First-principles data

hexagonal La1 Pd9 Sr2 [P6_3/mmc] was studied in r2SCAN meta-GGA, where its ⟨V_Bader⟩(Sr) equals 17.4 Å³, its ⟨V_Bader⟩(La) equals 21.5 Å³ and its ⟨V_Bader⟩(Pd) equals 19.4 Å³.
monoclinic Ag1 Gd1 Pb1 S3 [C2/m] was studied in r2SCAN meta-GGA, where its ⟨V_Bader⟩(Ag) equals 20.2 Å³, its ⟨V_Bader⟩(Pb) equals 24.2 Å³, its ⟨V_Bader⟩(Gd) equals 16.5 Å³ and its ⟨V_Bader⟩(S) equals 26.6 Å³.
Within r2SCAN meta-GGA, tetragonal La1 Mg6 Sc1 [P4/mmm] is found to have a ⟨V_Bader⟩(La) of 30.9 Å³, a ⟨V_Bader⟩(Sc) of 21.7 Å³ and a ⟨V_Bader⟩(Mg) of 25.3 Å³.
Within r2SCAN meta-GGA, hexagonal Cu6 Hf2 Mg1 [P6/mmm] is found to have a ⟨V_Bader⟩(Mg) of 5.8 Å³, a ⟨V_Bader⟩(Hf) of 14.2 Å³ and a ⟨V_Bader⟩(Cu) of 16.4 Å³.
triclinic Cd2 Fe1 O8 P2 [P-1] was studied in r²SCAN+U, where its ⟨V_Bader⟩(Cd) equals 15.5 Å³, its ⟨V_Bader⟩(Fe) equals 12.9 Å³, its ⟨V_Bader⟩(P) equals 2.8 Å³ and its ⟨V_Bader⟩(O) equals 14.9 Å³.
AlSiSe3 [P-31m] was studied in r²SCAN+rVV10, where its ⟨V_Bader⟩(Al) equals 6.0 Å³, its ⟨V_Bader⟩(Si) equals 10.4 Å³ and its ⟨V_Bader⟩(Se) equals 32.5 Å³.
orthorhombic Mn1 Ru4 Ta3 [Pmmm] was studied in r2SCAN meta-GGA, where its ⟨V_Bader⟩(Ta) equals 13.1 Å³, its ⟨V_Bader⟩(Mn) equals 11.1 Å³ and its ⟨V_Bader⟩(Ru) equals 18.0 Å³.
rhombohedral Fe1 Pd1 Pt2 [R3m] was studied in r2SCAN meta-GGA, where its ⟨V_Bader⟩(Fe) equals 10.4 Å³, its ⟨V_Bader⟩(Pd) equals 14.8 Å³ and its ⟨V_Bader⟩(Pt) equals 16.6 Å³.
monoclinic Co2 Mg1 O8 V2 [Pm] was studied in r²SCAN+U, where its ⟨V_Bader⟩(Mg) equals 5.2 Å³, its ⟨V_Bader⟩(Co) equals 9.2 Å³, its ⟨V_Bader⟩(V) equals 7.5 Å³ and its ⟨V_Bader⟩(O) equals 14.3 Å³.
Within r2SCAN meta-GGA, trigonal O1 Zr6 [P-31c] is found to have a ⟨V_Bader⟩(Zr) of 22.1 Å³ and a ⟨V_Bader⟩(O) of 10.4 Å³.
Within r2SCAN meta-GGA, orthorhombic Mn1 P1 Rh1 [Pnma] is found to have a ⟨V_Bader⟩(Mn) of 10.5 Å³, a ⟨V_Bader⟩(Rh) of 15.2 Å³ and a ⟨V_Bader⟩(P) of 14.4 Å³.
Within r²SCAN+rVV10, orthorhombic Np1 S4 Sr2 [Pbam] is found to have a ⟨V_Bader⟩(Sr) of 19.0 Å³, a ⟨V_Bader⟩(Np) of 19.4 Å³ and a ⟨V_Bader⟩(S) of 31.8 Å³.
Within r2SCAN meta-GGA, orthorhombic Ca1 O9 Sr2 Ti3 [Fmm2] is found to have a ⟨V_Bader⟩(Sr) of 15.1 Å³, a ⟨V_Bader⟩(Ca) of 12.0 Å³, a ⟨V_Bader⟩(Ti) of 6.7 Å³ and a ⟨V_Bader⟩(O) of 12.6 Å³.
Within r2SCAN meta-GGA, rhombohedral Ni4 P2 Sr1 [R-3m] is found to have a ⟨V_Bader⟩(Sr) of 18.3 Å³, a ⟨V_Bader⟩(Ni) of 11.7 Å³ and a ⟨V_Bader⟩(P) of 17.8 Å³.
Within r²SCAN+rVV10, rhombohedral Al2 Br8 Ga1 Rb1 [R-3] is found to have a ⟨V_Bader⟩(Rb) of 30.8 Å³, a ⟨V_Bader⟩(Ga) of 24.7 Å³, a ⟨V_Bader⟩(Al) of 5.3 Å³ and a ⟨V_Bader⟩(Br) of 40.7 Å³.
Mg4Pd2GeSi [P-6m2] was studied in r2SCAN meta-GGA, where its ⟨V_Bader⟩(Mg) equals 6.7 Å³, its ⟨V_Bader⟩(Pd) equals 32.4 Å³, its ⟨V_Bader⟩(Ge) equals 24.4 Å³ and its ⟨V_Bader⟩(Si) equals 23.9 Å³.
rhombohedral La8 S1 Si3 Te4 [R-3m] was studied in r²SCAN+rVV10, where its ⟨V_Bader⟩(La) equals 24.2 Å³, its ⟨V_Bader⟩(Si) equals 36.8 Å³, its ⟨V_Bader⟩(Te) equals 42.6 Å³ and its ⟨V_Bader⟩(S) equals 31.5 Å³.
Within r²SCAN+U, orthorhombic Cr3 Fe2 O12 [Pbcn] is found to have a ⟨V_Bader⟩(Fe) of 7.4 Å³, a ⟨V_Bader⟩(Cr) of 7.3 Å³ and a ⟨V_Bader⟩(O) of 16.6 Å³.
Within r2SCAN meta-GGA, tetragonal As1 Ba5 In2 [I4/mcm] is found to have a ⟨V_Bader⟩(Ba) of 35.5 Å³, a ⟨V_Bader⟩(In) of 48.4 Å³ and a ⟨V_Bader⟩(As) of 53.3 Å³.
Within r2SCAN meta-GGA, tetragonal Ni1 Pt6 Ti1 [P4/mmm] is found to have a ⟨V_Bader⟩(Ti) of 8.6 Å³, a ⟨V_Bader⟩(Ni) of 10.2 Å³ and a ⟨V_Bader⟩(Pt) of 16.5 Å³.
Within r2SCAN meta-GGA, monoclinic Al3 Ho2 Si2 [C2/m] is found to have a ⟨V_Bader⟩(Ho) of 16.5 Å³, a ⟨V_Bader⟩(Al) of 16.0 Å³ and a ⟨V_Bader⟩(Si) of 24.9 Å³.
hexagonal Ba1 Ni4 Sn2 Sr1 [P-6m2] was studied in r2SCAN meta-GGA, where its ⟨V_Bader⟩(Ba) equals 29.5 Å³, its ⟨V_Bader⟩(Sr) equals 21.0 Å³, its ⟨V_Bader⟩(Ni) equals 18.5 Å³ and its ⟨V_Bader⟩(Sn) equals 27.3 Å³.
hexagonal Ag1 Cs3 Po1 [P6_3/m] was studied in r²SCAN+rVV10, where its ⟨V_Bader⟩(Cs) equals 45.1 Å³, its ⟨V_Bader⟩(Ag) equals 40.6 Å³ and its ⟨V_Bader⟩(Po) equals 69.1 Å³.
tetragonal Ag1 P1 Pd5 [P4/mmm] was studied in r2SCAN meta-GGA, where its ⟨V_Bader⟩(Pd) equals 15.9 Å³, its ⟨V_Bader⟩(Ag) equals 15.4 Å³ and its ⟨V_Bader⟩(P) equals 12.0 Å³.
monoclinic Br6 Sn1 Tl2 V1 [P2_1/c] was studied in r²SCAN+U+rVV10, where its ⟨V_Bader⟩(Tl) equals 30.9 Å³, its ⟨V_Bader⟩(Sn) equals 22.8 Å³, its ⟨V_Bader⟩(V) equals 12.5 Å³ and its ⟨V_Bader⟩(Br) equals 35.3 Å³.
Within r2SCAN meta-GGA, hexagonal Ga2 Hf1 Pd4 Sc1 [P-6m2] is found to have a ⟨V_Bader⟩(Sc) of 11.0 Å³, a ⟨V_Bader⟩(Hf) of 14.1 Å³, a ⟨V_Bader⟩(Pd) of 20.1 Å³ and a ⟨V_Bader⟩(Ga) of 14.9 Å³.
orthorhombic K3 Te2 Tl1 [Ibam] was studied in r²SCAN+rVV10, where its ⟨V_Bader⟩(K) equals 24.6 Å³, its ⟨V_Bader⟩(Tl) equals 35.8 Å³ and its ⟨V_Bader⟩(Te) equals 62.2 Å³.
rhombohedral Rh2 Sn4 Zn1 [R-3m] was studied in r2SCAN meta-GGA, where its ⟨V_Bader⟩(Rh) equals 20.5 Å³, its ⟨V_Bader⟩(Zn) equals 16.1 Å³ and its ⟨V_Bader⟩(Sn) equals 22.2 Å³.
orthorhombic Fe1 Rh1 V2 [Pmma] was studied in r2SCAN meta-GGA, where its ⟨V_Bader⟩(V) equals 10.3 Å³, its ⟨V_Bader⟩(Fe) equals 14.4 Å³ and its ⟨V_Bader⟩(Rh) equals 18.0 Å³.
Within r2SCAN meta-GGA, hexagonal Ir2 Zn3 Zr3 [P-62m] is found to have a ⟨V_Bader⟩(Zr) of 14.1 Å³, a ⟨V_Bader⟩(Ir) of 23.7 Å³ and a ⟨V_Bader⟩(Zn) of 18.6 Å³.
Within r²SCAN+rVV10, rhombohedral Ba1 Cl8 Cs4 K3 [R-3m] is found to have a ⟨V_Bader⟩(Cs) of 41.6 Å³, a ⟨V_Bader⟩(K) of 21.8 Å³, a ⟨V_Bader⟩(Ba) of 29.9 Å³ and a ⟨V_Bader⟩(Cl) of 39.0 Å³.
ZrTiBi [I4/mmm] was studied in r2SCAN meta-GGA, where its ⟨V_Bader⟩(Zr) equals 18.6 Å³, its ⟨V_Bader⟩(Ti) equals 14.9 Å³ and its ⟨V_Bader⟩(Bi) equals 32.5 Å³.